formula & symmetry & theory & density of states at the Fermi energy [per eV per atom] \\
\hline
Cu$_2$InRhSc$_4$ & R$\bar{3}$m & DFT-r2SCAN & 0.60 \\
Al$_4$InRhSc & P4/mmm & DFT-r2SCAN & 0.28 \\
Ni2MnS4 & Imma & DFT-r2SCAN & 0.38 \\
Pt$_2$YZn$_9$ & I4$_1$/amd & DFT-r2SCAN & 0.43 \\